Compound, System, Method, Remark, Isotropic ⁷⁵As hyperfine coupling a [MHz], Axial ⁷⁵As hyperfine coupling b (A∥ = a + 2b) [MHz]
cubic gallium arsenide, "Tiᵢ, charge +1, spin 3/2, about Td symmetry, nucleus: As with 4 Ga at 2.46 to 2.53 Å and 1 Ti at 2.85 Å, 2.85 Å from the atom with the most spin, mean of 6 alike", r2SCAN on HSE06 geometries, the isotropic part lacks core polarization; in a test radical the isotropic part was over 25% off the all-electron value, 5.60, 9.20